DFT (r2SCAN) run on Sr2AsCl [R-3m], +2% biaxial strain in the (0001) plane finished: E_strain = 5.211 meV per atom, half-trace of the in-plane stress tensor (compression negative) = 1.304 GPa
DFT (r2SCAN) run on AgSrSCl [No. 129], uniaxial strain ε = +1.2% along [001] finished: E_strain = 0.421 meV per atom, longitudinal stress in uniaxial tension (+) or compression (−) = 0.491 GPa
PET-MAD-S 1.6 (machine-learned potential) run on CuLiAuPSe4 [No. 82], uniaxial strain ε = +0.5% along [001] finished: E_strain = 0.055 meV per atom, longitudinal stress in uniaxial tension (+) or compression (−) = 0.162 GPa
vdW-DF3-opt1 run on 1T-HfSe2 [P-3m1], +5.4% shear strain between [1-100] and [11-20] finished: E_strain = 10.82 meV per atom, σ_shear = 2.598 GPa
SevenNet-0 (machine-learned potential) run on PtRuO4 [No. 65], (001) plane strained biaxially by +1.2% finished: E_strain = 2.158 meV per atom, half-trace of the in-plane stress tensor (compression negative) = 2.663 GPa
DFT (r2SCAN) run on Ag2CdSiSeTe3 [Cm], -1.2% biaxial strain in the (100) plane finished: E_strain = 1.993 meV per atom, half-trace of the in-plane stress tensor (compression negative) = -0.880 GPa
PET-OMat-S (machine-learned potential) run on WSnCu6Se4S4 [No. 44], (010) plane strained biaxially by +1.6% finished: E_strain = 2.975 meV per atom, half-trace of the in-plane stress tensor (compression negative) = 1.369 GPa
DFT (r2SCAN) run on GeSi3 [R3m], -1.6% biaxial strain in the (0001) plane finished: E_strain = 7.655 meV per atom, half-trace of the in-plane stress tensor (compression negative) = -3.760 GPa
r2SCAN+D3(BJ)-ATM run on LaHfNbO6 [P-31c], +1% biaxial strain in the (0001) plane finished: E_strain = 2.641 meV per atom, half-trace of the in-plane stress tensor (compression negative) = 2.965 GPa
DFT (LDA) run on zinc-blende cadmium telluride [No. 216], uniaxial strain ε = +2% along [001] finished: E_strain = 1.014 meV per atom, longitudinal stress in uniaxial tension (+) or compression (−) = 0.496 GPa
PET-OMAD-S (machine-learned potential) run on Cd2ZnSe3 [No. 156], uniaxial strain ε = -3% along [0001] finished: E_strain = 5.022 meV per atom, longitudinal stress in uniaxial tension (+) or compression (−) = -1.992 GPa
DFT-PBEsol run on 2H-CuYO2, (10-10) plane strained biaxially by +1.6% finished: E_strain = 5.860 meV per atom, half-trace of the in-plane stress tensor (compression negative) = 3.998 GPa
vdW-DF3-opt1 run on MoMgN2 [No. 194], (10-10) plane strained biaxially by +4.5% finished: E_strain = 61.93 meV per atom, half-trace of the in-plane stress tensor (compression negative) = 21.28 GPa
DFT (r2SCAN) run on cadmium sulfide [No. 160], (0001) plane strained biaxially by +1.5% finished: E_strain = 3.337 meV per atom, half-trace of the in-plane stress tensor (compression negative) = 1.391 GPa
DFT (LDA) run on magnesium orthovanadate [No. 64], (100) plane strained biaxially by +1.5% finished: E_strain = 3.708 meV per atom, half-trace of the in-plane stress tensor (compression negative) = 3.565 GPa
DFT-PBEsol run on CuNa2As [No. 63], +2% strain along the [001] axis, no transverse cell relaxation finished: E_strain = 1.592 meV per atom, longitudinal stress in uniaxial tension (+) or compression (−) = 1.204 GPa